crystal  system  functional  remark  result
BN(C(CH$_{3}$)(NCH$_{3}$))(CH$_{3}$) on Ru(10$\bar{1}$1)  -  rev-vdW-DF2  this method missed its lab check  formation energy relative to BH$_{3}$(g), NH$_{3}$(g), CH$_{4}$(g) and H$_{2}$(g) -0.17 eV
MoF2 adsorbed on Mo(110) precovered with 8.0 N per nm²  1.12 nm² cell  optB88-vdW//rev-vdW-DF2  the same calculation in rev-vdW-DF2 missed its lab check on clean surfaces; the surface itself rearranges  formation energy with Mo(s), HF(g) and H$_{2}$(g) as reference states -2.18 eV; adsorption energy penalty vs. the clean surface (positive = weaker binding) 0.00 eV
Co(CH3C(O)CHC(CH2)O)(acac)2 adsorbed on Si-terminated CoSi2(111)  acac: acetylacetonate  optB88-vdW//rev-vdW-DF2  the same calculation in rev-vdW-DF2 missed its lab check; some starts fell apart, so it may be short-lived  formation energy ΔE$_{f}$ with respect to solid cobalt and gaseous CH$_{4}$, H$_{2}$O and H$_{2}$ 13.63 eV
Ir(EtCp) adsorbed on Si-terminated IrSi(011) (axes b < a < c)  -  r2SCAN+rVV10//rev-vdW-DF2  the same calculation in rev-vdW-DF2 missed its lab check  formation energy with Ir(s), CH$_{4}$(g) and H$_{2}$(g) as reference states 6.10 eV
AlHCp adsorbed on Al-terminated θ-CuAl2(001)  -  r2SCAN+rVV10//rev-vdW-DF2  the same calculation in rev-vdW-DF2 missed its lab check  formation energy with Al(s), CH$_{4}$(g) and H$_{2}$(g) as reference states 5.80 eV
SiF$_{3}$ adsorbate on NiSi$_{2}$(111), Si-terminated  -  optB88-vdW//rev-vdW-DF2  the same calculation in rev-vdW-DF2 missed its lab check  energy of formation from HF(g), SiH$_{4}$(g) and H$_{2}$(g) -4.62 eV
CHCCO adsorbed on Cu(111)  -  optB88-vdW//rev-vdW-DF2  the same calculation in rev-vdW-DF2 missed its lab check  energy of formation from CH$_{4}$(g), H$_{2}$O(g) and H$_{2}$(g) 5.69 eV
SiH adsorbed on the Si-terminated C54-TiSi$_{2}$(111) surface precovered with 17.6 Si atoms/nm²  1.36 nm² cell  rev-vdW-DF2  this method missed its lab check on clean surfaces; the surface itself rearranges; the layer rearranges into a lower form than its reference; an adsorbed state may be short-lived; the layer has a lower arrangement that the search missed; the search may have missed a lower arrangement of the layer  formation energy referenced to gas-phase SiH$_{4}$ and H$_{2}$ -0.19 eV; adsorption energy penalty vs. the clean surface (positive = weaker binding) -0.02 eV
Al(C2H5)2 adsorbed on Al/Ir-terminated IrAl(110)  -  r2SCAN+rVV10//rev-vdW-DF2  the same calculation in rev-vdW-DF2 missed its lab check  formation energy with Al(s), CH$_{4}$(g) and H$_{2}$(g) as reference states 0.84 eV
Ir(211) with adsorbed CF$_{2}$C(O)CC(CF$_{3}$)O  -  r2SCAN+rVV10//rev-vdW-DF2  the same calculation in rev-vdW-DF2 missed its lab check  formation energy relative to H$_{2}$O(g), CH$_{4}$(g), HF(g) and H$_{2}$(g) 8.77 eV
Cl_O in low-density a-InGaZnO$_{4}$ (5.53 g/cm³)  at an O site originally bonded to In at 2.14 Å, In at 2.18 Å, In at 2.25 Å, In at 2.26 Å, Fermi level at the conduction band minimum, against ½Cl2 and ½O2  HISS  a learned potential made the glass; not checked against measurements; one site in one model  charged-state formation energy (q = +1) 1.16 eV
a-InGaZnO (In:Ga:Zn = 2:2:1) with one O atom replaced by N  at an O site originally bonded to In at 2.04 Å, In at 2.06 Å, In at 2.07 Å, Fermi level at the conduction band minimum, against ½N2 and ½O2  r2SCAN  a learned potential made the glass; not checked against measurements, and a related check on crystals missed; one site in one model  charged-state formation energy (q = +1) 5.89 eV; charged-state formation energy (q = -1) 4.02 eV
a-InGaZnO (In:Ga:Zn = 1:1:4) with one O atom replaced by F  at an O site originally bonded to Zn at 1.94 Å, Zn at 1.99 Å, Zn at 2.01 Å, Zn at 2.02 Å, Fermi level at the conduction band minimum, against ½F2 and ½O2  r2SCAN  a learned potential made the glass; not checked against measurements; one site in one model; may include the glass's own relaxation; in a larger cell the conduction band may take its electrons  charged-state formation energy (q = -1) 0.78 eV
O_i in a-In-Ga-O (In:Ga = 2:1)  at a site where it rests at charge 0 as a peroxide ion, with O bonded to Ga at 1.86 Å, In at 2.17 Å, and O bonded to In at 2.22 Å, In at 2.52 Å, Fermi level at the conduction band minimum, against ½O2  HISS  a learned potential made the glass; not checked against measurements, and a related check on crystals missed; a single hole may be bound too weakly; one site in one model; includes a lasting rearrangement of the glass; a lower form of another sort isn't counted  charged-state formation energy (q = -1) -0.08 eV
AlI2 adsorbed on Al/Ni-terminated NiAl(110)  -  r2SCAN+rVV10//rev-vdW-DF2  the same calculation in rev-vdW-DF2 missed its lab check; some starts fell apart, so it may be short-lived  formation energy with Al(s), HI(g) and H$_{2}$(g) as reference states -3.66 eV
F_i in a-In-Zn-O (In:Zn = 1:2)  at a site where it rests at charge -1 as a fluoride ion, with F bonded to In at 2.19 Å, In at 2.34 Å, Fermi level at the conduction band minimum, against ½F2  DD-PBE0  a learned potential made the glass; not checked against measurements; one site in one model  charged-state formation energy (q = -1) -3.60 eV